Computed values

## vapor-phase conversion of SiH2I2 and NH2 into SiHI2 and NH3 by an abstraction mechanism
ωB97X-D3(BJ) results
activation entropy at 298 K and 1 bar relative to the separated reactants on the doublet surface: -126.3 J/(mol K)
ΔZPE‡ (doublet, relative to separated reactants): 1.7 kJ mol⁻¹

## gas-phase reaction TaI5 + H2O2 → Ta(OOH)I4 + HI
ωB97X-D3(BJ) results
ΔS‡ (298 K, 1 bar, singlet path, vs. separated reactants): -174.4 J/(mol K)
zero-point energy correction to the activation enthalpy from separated reactants (singlet pathway): -9.4 kJ mol⁻¹